Computed values

* CsS<sub>2</sub>Sc (R-3m, No. 166): WC electron effective mass 0.53 m_0
* LiCa2NS (P4/mmm): DFT (PBEsol) electron effective mass 0.36 m_0
* CdGeNa<sub>2</sub>S<sub>4</sub> (I-4, No. 82): r2SCAN meta-GGA electron effective mass 0.33 m_0
* Ge<sub>2</sub>SrTe<sub>3</sub> (P-3m1, No. 164): HSE06 hybrid DFT electron effective mass 0.21 m_0